First-principles data

calcite-type SrCO3 in R-3c, (10-11) surface | r²SCAN (remark: perhaps lowered by a distortion) | specific surface energy: 0.38 J/m^2
Ba2Fe3PdAs4 in P42/mcm, (001) surface | r²SCAN | specific surface energy: 0.65 J/m^2
chalcopyrite ZnSiP2 (102) in I-42d | r²SCAN | specific surface energy: 1.01 J/m^2
GaPt3Fe4 (101) in I4/mmm | r²SCAN | specific surface energy: 1.77 J/m^2
ScAgS2 (111) in C2 | r²SCAN | specific surface energy: 0.44 J/m^2
TlLiBr4 (110) in P21/c | r2SCAN+rVV10 | specific surface energy: 0.16 J/m^2
Eu2CsF7 (001) in C2/m | r2SCAN+rVV10 | specific surface energy: 0.52 J/m^2
Co2GeSi (001) in P21, spin polarization neglected | r²SCAN | specific surface energy: 1.71 J/m^2
Fe4Ru3Pd in P-6m2, (10-10) surface | r²SCAN | specific surface energy: 2.12 J/m^2
CuNbPtS4 in I-4, (121) surface | r²SCAN | specific surface energy: 0.52 J/m^2
orthorhombic NbCaO3 (012) | GGA-PBEsol | specific surface energy: 1.30 J/m^2
FeCuCa2O3S (203) in P4/nmm | r²SCAN | specific surface energy: 0.89 J/m^2
Ca2SiO4 (101) in I-42d | r²SCAN (remark: may be polar) | specific surface energy: 1.47 J/m^2
CdTe (230) in Pbca | r²SCAN | specific surface energy: 0.24 J/m^2
In7MgNa2 (101) in P-4m2 | r²SCAN | specific surface energy: 0.51 J/m^2
ScAsS (001) in Pnma | r²SCAN | specific surface energy: 0.48 J/m^2
SnCdAs2 (11-26) in R-3m | r2SCAN+rVV10 | specific surface energy: 0.58 J/m^2
Fe7WC (101) in I-4m2 | r²SCAN | specific surface energy: 2.34 J/m^2
Mn3HgTe4 (001) in P-4m2 | r2SCAN+rVV10 (remark: may be polar) | specific surface energy: 1.05 J/m^2
Mn2ThB2 (001) in I4/mmm | r²SCAN | specific surface energy: 2.09 J/m^2
Re3HSe4 (001) in C2/m | r2SCAN+rVV10 | specific surface energy: 0.46 J/m^2
Al2Fe2Mn6Nb2TaZr2 (130) in I-4 | r²SCAN | specific surface energy: 2.31 J/m^2
Cs6O4N10 (10-10) in R-3c | r2SCAN+rVV10 (remark: perhaps lowered by a distortion) | specific surface energy: 0.19 J/m^2
MgSiSb2 in I-42d, (102) surface | r²SCAN | specific surface energy: 0.57 J/m^2